First-principles data

α-bismuth(III) telluride; r²SCAN+D3; calculated band gap: 0.7 eV; vs measured: band gap 0.15 eV (0 K)
Ta$_{2}$W$_{2}$Al$_{11}$ [C2/m, no. 12]; r²SCAN; volume: 15 Å³ per atom
Mo$_{2}$GaAlB$_{2}$ [Amm2, no. 38]; PBEsol; phonon-limited resistivity at 300 K along the best direction: 13.75 μΩ cm; ratio of the highest to the lowest resistivity by direction: 4.38; resistivity at 300 K of a square wire 8 nm wide: 26.6 μΩ cm
inverse perovskite lithium barium fluoride; r²SCAN+rVV10; energy above competing phases: -38 meV/atom
CaZnPH [P3m1, no. 156]; HSE06; magnetic moment: 0.0 μB per atom
Nd$_{3}$CuSnS$_{7}$ [P6$_{3}$, no. 173]; r²SCAN; static dielectric constant: 15
Li$_{2}$SnO$_{2}$ [P2$_{1}$/m, no. 11]; HSE06; calculated band gap: 2.4 eV
stannite Cu$_{2}$HgGeS$_{4}$; r²SCAN+rVV10; lowest optical vibration at Γ: 42 cm⁻¹; highest vibration at Γ, with the longitudinal shift: 388 cm⁻¹